Compound & Symmetry & System & lab value & Method & Result \\
\hline
Ca2SrTi3O9 & Amm2 & -3% uniaxial strain parallel to [100] & - & PBE & hole mass (harmonic mean over directions) 1.261 m_e \\
GePbCSn & P-4m2 & - & - & PET-OMat-S (machine-learned potential) & shear modulus (Hill average) 24.95 GPa; Young's modulus (Hill average) 65.53 GPa; elastic constant C11 91.09 GPa; elastic constant C12 38.19 GPa; elastic constant C13 47.68 GPa; elastic constant C33 77.33 GPa \\
Ta3Nb3AsP5 & Cm & -2.4% uniaxial strain parallel to [001] & - & PBEsol & lattice constant a 11.87 Å; lattice constant b 3.369 Å; lattice constant c 9.761 Å; density 9.300 g/cm³; mean distance to the nearest neighbour 2.508 Å; shortest distance from Nb to its first shell of neighbours 2.485 Å \\
Pb2SSe & R-3m & - & - & LDA & shear modulus (Hill average) 35.51 GPa; Young's modulus (Hill average) 89.45 GPa; elastic constant C11 107.2 GPa; elastic constant C12 31.29 GPa; elastic constant C13 47.74 GPa; elastic constant C33 89.84 GPa \\
CSi9 & I-4 & - & - & r2SCAN & volume 17.6 Å³ per atom \\
AlAs & - & -3% equibiaxial strain in (001), other strain components zero & unstrained AlAs (cubic, F-43m): band gap = 2.16 eV (indirect) & HSE06@PBE & calculated band gap 1.89 eV \\
KLaZrNbO6 & F-43m & - & - & LDA & density of states within about 0.2 eV of the Fermi level 0.252 states/eV per atom \\
GeSi3O8 & C2/m & - & - & HSE06@PBE & calculated band gap 5.92 eV \\